{"compound": "Ge3 H1", "system": "2D sheet, Br substituted for the outermost H atoms", "method": "PBE+D2", "ionization potential [eV]": 5.39}
{"compound": "cadmium telluride CdTe", "system": "(10-10) thin film, approximately 12 Å thick, with S on the outermost Te sites", "method": "PBE0@PBE", "ionization potential [eV]": 6.39}